Computed values

With r2SCAN, we obtain for TaSiGe (space group P3_212, no. 153) an average volume per atom of 15.2 A^3/atom. Calculations on LiHfNO (space group Pmmn, no. 59) with SevenNet-l3i5+D3(BJ) (machine-learned potential) yield a frequency of the lowest Γ-point optical mode (negative values denote imaginary frequencies) of 84.50 cm⁻¹.